Computed values

With DD-r²SCANH with spin-orbit coupling, we obtain for rhombohedral ordered Cd$_{0.5}$Zn$_{0.5}$GeO$_3$ in R$\bar{3}$ a calculated band gap of 4.91 eV.
Calculations on hexagonal CdB$_7$N$_7$ in P$\bar{6}$ with r²SCAN+D4 yield a calculated band gap of 3.30 eV.
Calculations on BaVO2(PO4) in C2 with r²SCAN yield a calculated band gap of 2.89 eV.
With DD-RSH-CAM with spin-orbit coupling, we obtain for trigonal BaKCl$_3$ in P3m1 a calculated band gap of 8.63 eV.
Calculations on rhombohedral TaRbO$_3$ in R$\bar{3}$ with HSE yield a calculated band gap of 6.04 eV.
Calculations on Li4BaAl in R-3m with GGA-PBEsol yield a calculated band gap of 0.00 eV.
Calculations on tetragonal CuNa$_5$O$_2$S in P4/mmm with HSE yield a calculated band gap of 3.13 eV.
Calculations on rhombohedral K<sub>4</sub>ZnAs<sub>2</sub> in R-3m, No. 166 with HSE yield a calculated band gap of 1.38 eV.
Calculations on orthorhombic SnICl in Pmn2$_1$ with rev-vdW-DF2 yield a calculated band gap of 2.30 eV.
With HSE, we obtain for rhombohedral ordered MnSe$_{0.8}$S$_{0.2}$ in R$\bar{3}$m a calculated band gap of 2.36 eV.
Calculations on triclinic NaLaO$_3$H$_2$ in P$\bar{1}$ with HSE yield a calculated band gap of 5.40 eV.
With DD-RSH-CAM with spin-orbit coupling, we obtain for KCdAs in P4/nmm a calculated band gap of 0.98 eV.
With HSE, we obtain for Na2BiCuCl6 in R3 a calculated band gap of 3.76 eV.
With HSE, we obtain for hexagonal BiAuK$_2$ in P6$_3$/mmc a calculated band gap of 0.00 eV.
Calculations on PbBOF3 in P21 with G0W0 with spin-orbit coupling yield a calculated band gap of 6.76 eV.
With r²SCAN+rVV10, we obtain for orthorhombic K$_3$SbS$_4$ a calculated band gap of 2.67 eV.